Calculated properties

Formula; Symmetry; System; Functional; Remark; A_iso(⁷⁵As) [MHz]; Axial component T of the As-75 hyperfine tensor (A∥ = a_iso + 2T) [MHz]
zincblende gallium(III) arsenide; F-43m; complex of Si replacing Ga and O replacing As, charge +1, spin 1/2, about C1 symmetry, nucleus: As with 4 Ga at 2.44 to 2.45 Å, 2.45 Å from the atom with the most spin; r2SCAN on HSE06 geometries; "this charge is never the stable one; the isotropic part lacks core polarization; in a test radical the isotropic part was over 25% off the all-electron value"; 91.1; 21.1